Simulation summary

RbCuAsCl6 (C2, No. 5) / r2SCAN+rVV10 / nearest neighbours (Cu–Cl): 2.23 Å / nearest neighbours (As–Cl): 2.31 Å / nearest neighbours (Rb–Cl): 3.21 Å
Nd3FeGaSe7 (P63, No. 173) / r²SCAN / nearest neighbours (Ga–Se): 2.38 Å / nearest neighbours (Fe–Se): 2.63 Å / nearest neighbours (Nd–Se): 2.96 Å
CaLa4Pt4 (I4/m, No. 87) / r²SCAN / nearest neighbours (La–Pt): 2.91 Å / nearest neighbours (Ca–Pt): 2.98 Å
LaCr2Si2C (P4/mmm) / r²SCAN / nearest neighbours (Cr–C): 2.01 Å / nearest neighbours (Cr–Si): 2.51 Å / nearest neighbours (La–C): 2.79 Å
Hf4FeCu (P4/mmm, No. 123) / r²SCAN / nearest neighbours (Hf–Fe): 2.73 Å / nearest neighbours (Hf–Cu): 2.83 Å
CoIrGa2 (Fm-3m) / r²SCAN / nearest neighbours (Co–Ga): 2.57 Å / nearest neighbours (Ir–Ga): 2.57 Å
ZrTaAu (P4/nmm) / r²SCAN / nearest neighbours (Ta–Ta): 2.84 Å / nearest neighbours (Zr–Au): 2.86 Å
La2CuAu3 (Fmmm) / r²SCAN / nearest neighbours (Cu–Au): 2.56 Å / nearest neighbours (La–Au): 3.24 Å